DFT results

Crystal  Space group  Case  Method  Remark  Result
W2C  P-31m  Ir migration by the vacancy mechanism, on W's site, paired with a vacancy of W, rich limits set by the pure elements or spontaneous vacancies, ignoring other compounds  RPBE on r2SCAN geometries  the same calculation in r2SCAN missed its lab check; diffusion in real samples may be far faster  diffusion activation energy at the equilibrium vacancy concentration under W-rich conditions 3.83 eV; diffusion activation energy at the equilibrium vacancy concentration under C-rich conditions 3.78 eV
zinc-blende gallium arsenide  -  V_Ga-Sn_Ga associate, -1 charge state, S = 1/2, symmetry close to C1  r2SCAN on HSE06 geometries  probably depends on the cell's size; sensitive to the k-mesh  total spin population on the As atoms 0.86 electrons; total spin population on the Ga atoms 0.14 electrons; total spin population on the Sn atoms 0.00 electrons
single Nb adatom on 1L-MoSe2  -  -  HSE06+D3(BJ)//r2SCAN+rVV10  the same calculation in r2SCAN+rVV10 missed its lab check on metal adatoms  E_b of the adatom relative to the free atom (negative = bound) -2.434 eV
amorphous In-Ga-Zn-O (In:Ga:Zn = 2:1:3)  -  In atom (bonded to 5 O and 1 H; to 6 O without the defect; 2.27 Å from the defect) at an O vacancy holding one H (charge -1; as H on metal; the missing O was bonded to 3 In and 1 Zn; nearest metals In at 2.0 Å, Zn at 2.4 Å, In at 2.4 Å, In at 2.5 Å and Zn at 2.9 Å)  HSE06 on r2SCAN geometries  such values missed their lab check, which had only other elements; a learned potential made the glass; metals trap two of the electrons, and in HSE06 such forms are almost never as stable as charge +1; includes a lasting rearrangement of the glass  ¹¹⁵In nuclear quadrupole coupling constant (C_Q) -190 MHz
gaseous Hf(CH3CH2O)F3  -  -  ωB97X-D3(BJ)  -  magnitude of the dipole moment 3.23 D
ferroelectric orthorhombic hafnium oxide  -  Si_Hf-C_O associate, charge +4, at a 4-fold site of O, C1 symmetry, atom: the defect's C, with 2 O and 1 Si as neighbours  r2SCAN meta-GGA  -  single-atom spring constant k_max along the stiffest direction with all other atoms clamped 64.7 eV/Å²; intermediate principal value of the onsite force-constant tensor Φ_ii (all other atoms clamped) 60.0 eV/Å²; on-site IFC (softest axis, other atoms fixed) 15.6 eV/Å²
ordered Hf0.5Zr0.5O2  Pc  Y_Hf-Sc_Hf associate, polar orthorhombic phase, Hf and Zr in alternate (001) planes, charge -1, spin 1/2, about C1 symmetry, nucleus: Zr with 7 O at 2.04 to 2.24 Å, 2.14 Å from the atom with the most spin  DD-PBE0 on HSE06 geometries  this charge is never the stable one; the isotropic part is numerically unsure by about 3 MHz; the isotropic part lacks core polarization  isotropic ⁹¹Zr HFCC 6.32 MHz
outward diffusion of N at the Cu(110) surface  -  1.8 N atoms/nm², from its most stable site 2.15 to 4.3 Å deep to that up to 2.15 Å deep  r2SCAN+rVV10 on rescaled rev-vdW-DF2 geometries  the same calculation in rev-vdW-DF2 missed its lab check; a whole plane shifted sideways, so it may depend on the slab's size  overall energy barrier without zero-point correction 0.75 eV
clean Ir(111) surface  -  C atom (in C6H18N3Si; bonded to 3 H and N; C-N 1.48 Å; one of 5 alike) of reacted SiH(NMe2)3 (split into C6H18N3Si (on Ir) and H (on Ir)), adsorbed at a surface density of 0.98 × 10¹⁴ per cm²  RPBE ΔSCF on r2SCAN+rVV10 geometries  not checked against measurements; other products may be lower  ΔBE(C 1s) vs. C bonded to 3 H and N in SiH(NMe2)3(g) (adsorbate-free surface work function added) -0.26 eV
beta-silicon nitride  -  Si_N-Mg_Si associate, 3-fold Si-coordinated N site, mean distance 1.74 Å, total magnetic moment 0 μB for q = -1 and 1 μB for q = -2, metastable configuration for q = -1  r2SCAN meta-GGA  this method missed its lab check  E(-/2-) - E_VBM 3.19 eV; E_CBM - E(-/2-) 1.80 eV
cubic Si (silicon)  Fd-3m  ruthenium on the silicon site at the undissociated screw dislocation, Burgers vector 1/2⟨110⟩, line along ⟨110⟩, core structure: glide set, reconstructed with a double period, one defect per 15.4 Å of line  HSE06 on r2SCAN geometries  the same calculation in r2SCAN missed its lab check  binding energy to the dislocation (positive = attractive) at a Fermi level 0.22 eV above the VBM 0.31 eV; binding energy to the dislocation (positive = attractive) at a Fermi level 0.95 eV above the VBM 0.87 eV
amorphous ternary oxide containing indium and zinc in a mole ratio of 1 to 5  -  O atom (neighbours Zn at 1.94 Å (which has 4 O), Zn at 1.96 Å (4 O), Zn at 2.00 Å (4 O), In at 2.20 Å (6 O)), melt-quench model no. 1, without defects, 1 eV smearing, energy calibration from the experimental ZnO peak position  LAK with a full core hole on r2SCAN geometries  such values missed their lab check; a learned potential made the glass  leading-edge position of the O K-edge XAS at σ_abs = 0.25 Mb 532.39 eV; O K-edge XAS intensity-weighted average energy (IWAE, 528–548 eV) 538.27 eV; oxygen K-edge absorption peak energy (1st of 2 peaks) 534.4 eV; E_peak (O K-edge XAS, 2nd of 2 peaks) 544.6 eV
an O vacancy in amorphous In-Si oxide (In:Si = 14:1)  -  mean over sites  HSE06 (relaxed in HSE06)  a learned potential made the glass; probably too shallow; leaves out levels buried in the valence band, so may be too shallow; some of its traps are shallow in r2SCAN, and may ionise in a larger cell  filled Kohn-Sham defect level relative to the conduction band minimum, charge 0 -0.98 eV
h-BN  P63/mmc  C on N's site next to C on N's site, at the measured lattice, charge +1, spin 1/2, about C2v symmetry, nucleus: B with 2 N at 1.42 to 1.43 Å and 1 C at 1.52 Å, 1.52 Å from the atom with the most spin, mean of 2 alike  HSE06 hybrid DFT  in a test radical the isotropic part was over 25% off the all-electron value  isotropic ¹¹B hyperfine coupling constant -8.05 MHz; dipolar hyperfine coupling T of ¹¹B (A∥ = a_iso + 2T) -0.96 MHz
Co interstitial in a-MgSiO3  -  E_F = E_g/2 above the VBM  HSE06 on r2SCAN geometries  not checked against measurements; a learned potential made the glass  stable charge state q 2 e
hexagonal NbSi2 (niobium disilicide)  P6222  Co diffusion by exchange with a vacancy, substitutional on the Si site, paired with V_Si  RPBE on r2SCAN geometries  not checked against measurements; activation energies built on it missed their lab check  E_m along [001] 0.78 eV; upper-bound activation energy for migration in three dimensions 1.10 eV; E_saddle,max (solute hops) − E_min (solute–vacancy pair) 0.78 eV
A-lanthanum oxide  -  point defect Zn_La, charge -2, spin 1/2, about Cs symmetry, nucleus: O with 1 Zn at 2.14 Å and 3 La at 2.40 to 2.43 Å, 2.14 Å from the atom with the most spin, mean of 3 alike  r2SCAN on HSE06 geometries  this charge is never the stable one  e²qQ/h for ¹⁷O -2.55 MHz; net spin within the atom's Voronoi cell 0.050 electrons
La-doped Pbcn HfO2 with 6.25% of the cation sites substituted, charge-compensating vacancies on 1.56% of the O sites and additional uncompensated vacancies on 1.56% of the O sites  -  cell and ions relaxed to zero stress, single Hf30La2O62 SQS cell  HSE06 on r2SCAN+rVV10 geometries  not checked against measurements  theoretical band-gap energy (counting any defect levels) 2.20 eV
Ru(C6H6)(chd) adsorbed on Ru(0001) precovered with 7.5 CO per nm²  -  1.59 nm² cell, chd: 1,3-cyclohexadiene  rev-vdW-DF2  -  shortest adsorbate-to-substrate C–Ru bond distance 2.26 Å; longest intra-adsorbate Ru-C bond length 2.30 Å; maximum C–C bond distance in the adsorbate 1.54 Å
aqueous cleavage of the Si-Si bond of SiF3-SiH2PH2 (a cluster model of phosphorus-doped silicon) by F⁻  -  3 added explicit waters, c(etchant) = 1 mol/L, along the associative path  ωB97M-V/SMD//B3LYP-D4  this method missed its lab check; no saddle was found, so a constrained structure stands in for it  electronic energy change from the separated reactants to the first transition state (forming the Si-F bond) -31.1 kJ/mol
the aqueous cleavage of the Si-Si bond of SiH(SiH3)2-SiH3 (a cluster model of silicon) by HF2⁻  -  1 further explicit water, etchant at 1 mol/L, associative path  r2SCAN-D4/SMD//B3LYP-D4  this method missed its lab check; rough, as its top isn't a saddle; with so few waters the barrier may be far off  Gibbs free energy barrier at 25 °C (largest rise from the reactants or any preceding minimum) 121.8 kJ/mol; log₁₀(k_TST/s⁻¹) per bond (25 °C, [etchant] = 1 M) -8.6
BP–WSSe bilayer in AbA Ba stacking, with BP on the Se face of WSSe (S-W-Se from the bottom)  -  stacking notation starts at the bottom, capitals mark anions, common in-plane lattice imposed on the layers  HSE06-D3(BJ) on r2SCAN+rVV10 geometries  not checked against measurements  electrostatic potential offset between vacuum plateaus (top minus bottom) 792.0 mV
rutile germanium dioxide  P42/mnm  point defect Tc_Ge, charge +1, spin 1, about C2h symmetry, nucleus: O with 3 Ge at 1.88 to 1.91 Å, 3.45 Å from the atom with the most spin, mean of 4 alike  PBEsol on HSE06 geometries  the ground state is unsure  isotropic hyperfine interaction with the oxygen-17 nucleus -5.16 MHz; anisotropic ¹⁷O hyperfine coupling constant b (A∥ = a + 2b) -0.82 MHz; e²qQ/h for ¹⁷O 7.87 MHz; net spin within the atom's Voronoi cell 0.011 electrons
bare TiN(100)  -  reaction H2S → SH* + H* (dissociative adsorption), 1.16 nm² cell  transition-state theory on rev-vdW-DF2//r2SCAN+rVV10  r2SCAN+rVV10 missed its lab check on barriers; its electronic state is in doubt  log10 of the surface reaction rate constant in s⁻¹, starting from the adsorbed state, at 100 °C 10.2; log10 of the surface reaction rate constant in s⁻¹, starting from the adsorbed state, at 200 °C 10.6; log10 of the surface reaction rate constant in s⁻¹, starting from the adsorbed state, at 300 °C 10.8; log10 of the surface reaction rate constant in s⁻¹, starting from the adsorbed state, at 400 °C 10.9